* amorphous WO3, OH coverage 4.1 nm⁻² (native WOx model), reaction OH* + EtOH → OEt* + H2O (EtOH = ethanol), lateral cell area: 1.46 nm²: optB88-vdW//r2SCAN+rVV10 (remark: not checked against measurements; one patch of a glass that a learned potential made; the gaseous product is hardly bound there) ΔE, separated reactants → adsorbed products -0.11 eV
* (010)-oriented β-Ga2O3 with a hydroxylated surface, 5.8 terminal and 5.8 bridge-bonded OH per nm², reaction O-H* + TiCl4 → O-TiCl3* + HCl (first ligand exchange), 1.37 nm² slab cell: r2SCAN+rVV10 (remark: not checked against measurements; other bonds change too) reaction energy after desorption of the gaseous product, relative to the separated reactants -0.95 eV, energy of the adsorbed products relative to the separated reactants, before desorption -1.46 eV, energy needed to release the adsorbed product into the gas phase 0.51 eV
* bare Cu(111), reaction [C5H4N]* + MoO2Cl2 → Cl* + [C5H4N]MoO2Cl* at a full inhibitor layer of pyridine (bound by pyridine → C5H4N* + ½ H2; 4.7 per nm²), 1.48 nm² cell: optB88-vdW//r2SCAN+rVV10 (remark: not checked against measurements) ΔE, separated reactants → adsorbed products 0.36 eV
* Ti(0001) + 0.8 F nm⁻² (terrace), etch step *TiF3 + *F → TiF4(g) (the Ti is an adatom, and takes F from the terrace), lateral cell area of 1.19 nm²: rev-vdW-DF2//r2SCAN+rVV10 (remark: not checked against measurements; its electronic state is in doubt; r2SCAN+rVV10's magnetism here may be an artefact) E_rxn to the isolated products 4.09 eV, E_rxn to the adsorbed product state 0.48 eV, energy of the desorbed gaseous product relative to its adsorbed state 3.61 eV, reaction energy to the most stable adsorbed product state found 0.17 eV, desorption energy of the gaseous product from its lowest adsorbed form found 3.91 eV
* the reaction MoOBr3* → MoOBr2* + Br* on Mo/N-terminated β-Mo2N(001): RPBE//rev-vdW-DF2 (remark: this method puts whole depositions too far uphill) reaction energy with each species adsorbed separately 0.13 eV
* NH2/NH-terminated amorphous Si3N4 (4.3 NH2/nm², 4.3 NH/nm²), reaction N-H* + Ti(NMe2)4 → N-Ti(NMe2)3* + HNMe2 (Ti(NMe2)4 = tetrakis(dimethylamido)titanium), lateral cell area: 1.16 nm²: HSE06-D3(BJ)//r2SCAN+rVV10 (remark: not checked against measurements; its edge-sharing tetrahedra may be unusually reactive; one patch of a glass that a learned potential made; the slab has a lower form) ΔE, separated reactants → adsorbed products -0.94 eV, overall energy change of reaction from isolated reactants to isolated products -0.83 eV, energy cost of desorbing the volatile by-product 0.11 eV
* H-saturated 4H-SiC(0001), reaction H* + H* → H2(g) (recombinative desorption) at two neighbouring top atoms (Si-H and Si-H), 0.98 nm² slab cell: ωB97M-V//r2SCAN+rVV10 (remark: not checked against measurements; a structure isn't fully relaxed; its electronic state is in doubt) reaction energy ΔE before by-product desorption, products adsorbed 3.61 eV, energy needed to release the adsorbed product into the gas phase 0.04 eV
* the reaction N(CH3)2* + N2H4* → HN(CH3)2* + NH2NH* on N-terminated ε-TaN(10-11): r2SCAN+rVV10//rev-vdW-DF2 (remark: not checked against measurements) reaction energy with each species adsorbed separately -0.60 eV
* acac ligand fragmentation (acac* → CH3C(O)CHC(CH2)O* + H*) on Ni(111), acac: acetylacetonate: rev-vdW-DF2 (remark: not checked against measurements) reaction energy with each species adsorbed separately -0.05 eV
* NH3_ads → NH2_ads + H_ads on aluminum-terminated RuAl(100): optB88-vdW//rev-vdW-DF2 (remark: not checked against measurements) reaction energy with each species adsorbed separately -0.50 eV
* hydrogen loss from adsorbed HCO (HCO* → CO* + H*) on the Mo/Si-terminated (110) slab of tetragonal MoSi2: RPBE//rev-vdW-DF2 (remark: not checked against measurements) reaction energy with each species adsorbed separately -0.45 eV
* hydroxylated (101) surface of α-cristobalite SiO2, 4.9 OH nm⁻², all single silanols, reaction O-Sn(NMe2)3* + OH → O-Sn(NMe2)2(OH)* + NMe2 (ligand's substitution by a radical; following O-H* + Sn(NMe2)4 → O-Sn(NMe2)3* + HNMe2; the grafted Sn is bonded to one O of the surface), 1.63 nm² slab cell: RPBE//r2SCAN+rVV10 (remark: not checked against measurements) reaction energy after desorption of the gaseous product, relative to the separated reactants -1.69 eV, reaction energy at the most stable site found, from separated reactants to separated products -1.75 eV, energy of the adsorbed products relative to the separated reactants, before desorption -1.81 eV, energy needed to release the adsorbed product into the gas phase 0.12 eV
* H-covered GaN(0001), with one Si atom in the nearest like top site that isn't bonded to the site, reaction H* + H* → H2(g) (recombinative desorption) at two neighbouring top atoms (Ga-H and Ga-H), 75% H coverage of the top-layer atoms, lateral cell area 1.05 nm²: ωB97M-V//r2SCAN+rVV10 (remark: not checked against measurements) reaction energy ΔE before by-product desorption, products adsorbed 2.10 eV
* clean tungsten (110) surface, reaction [C2H6N]* + AlMe2(OiPr) → Me* + [C2H6N]AlMe(OiPr) (AlMe2(OiPr) = isopropoxodimethylaluminium) at a full inhibitor layer of bis(dimethylamino)dimethylsilane (bound by SiMe2(NMe2)2 → SiC4H12N* + C2H6N*; 1.3 per nm²), lateral cell area: 1.48 nm²: r2SCAN+rVV10 (remark: not checked against measurements; the separated products may be too high) overall energy change of reaction from isolated reactants to isolated products 0.69 eV
* a-Al2O3 slab with 7.2 surface OH per nm², reaction O-H* + Ta(NMe2)5 → O-Ta(NMe2)4* + HNMe2 (Ta(NMe2)5 = pentakis(dimethylamido)tantalum), lateral cell area: 1.11 nm²: rev-vdW-DF2//r2SCAN+rVV10 (remark: not checked against measurements; one patch of a glass that a learned potential made; other bonds change too; the slab has a lower form) ΔE, separated reactants → adsorbed products -1.97 eV, overall energy change of reaction from isolated reactants to isolated products -1.19 eV, energy cost of desorbing the volatile by-product 0.78 eV
* hydroxylated monoclinic HfO2(-111) with 2.3 terminal and 2.3 bridging OH/nm², reaction O-H* + GaEt3 → O-GaEt2* + C2H6 (first ligand exchange), 1.31 nm² slab cell: ωB97M-V//r2SCAN+rVV10 (remark: not checked against measurements; other bonds change too) reaction energy after desorption of the gaseous product, relative to the separated reactants -2.44 eV, energy of the adsorbed products relative to the separated reactants, before desorption -1.76 eV